Crystal; System; Theory; Remark; Ground-state q_Bader(Ir) [e]; Final-state partial charge on Ir from Bader analysis, including the charge of the core hole [e]
bare Ir(111); "surface Ir atom (bonded to 9 Ir, and to Cl and Si of the adsorbate; 0.1 Å above the adsorbate-free surface's top heavy atom) beside reacted SiHCl3 (split into Cl2Si (on Ir), H (on Ir) and Cl (on Ir)), coverage 0.98 per nm²"; r2SCAN on r2SCAN+rVV10 geometries; other products may be lower; 0.03; -0.12